DFT results

Q: What does r²SCAN give for AsO4Sb (space group I4_1/a, tetragonal)?
A: The hole effective mass mh* harmonically averaged over directions is 1.079 m₀ and the highest Γ-point phonon frequency of the simulation cell is 788.8 1/cm.

Q: What does r²SCAN give for BaCoPtP2 (space group I-4m2)?
A: The density of states N(E) averaged over approximately EF ± 0.2 eV is 0.556 states/eV per atom, the spin polarization near the Fermi level is 17.36 % and the largest atomic spin magnetic moment is 1.397 μ_B.

Q: What does PET-MAD-S 1.6 (machine-learned potential) give for As4B2Ga3Sb (space group R3m, rhombohedral)?
A: The elastic stiffness constant C44 is 44.45 GPa, the Poisson's ratio (Voigt–Reuss–Hill average) is 0.241, the estimated Vickers hardness (empirical correlation) is 7.399 GPa, the polycrystalline longitudinal sound velocity is 5.148 km/s, the speed of sound (shear waves, polycrystal) is 3.009 km/s and the Debye temperature ΘD from the average sound velocity is 365.9 K.

Q: What does HISS give for WSCl4 (space group P-1)?
A: The calculated smallest valence-to-conduction band gap at the same k-point is 3.236 eV.

Task: estimate the PBEsol result for Ag2O6PV (space group C2/m, monoclinic) (+2% biaxial strain in the (010) plane).
Answer: strain energy 3.111 meV per atom and average in-plane stress (tensile positive) 1.920 GPa

Task: estimate the rMS-RPBEl result for ScCo2Pb (space group Fm-3m).
Answer: mean atomic volume 15.7 Å³/atom

Q: What does r2SCAN+D3(BJ)-ATM give for BaBiO6Ta (space group P312, trigonal)?
A: The static εr is 15.0.

Task: estimate the HSE06 result for CoLaSr (space group Cmcm, orthorhombic).
Answer: ΔHf 0.26 eV/atom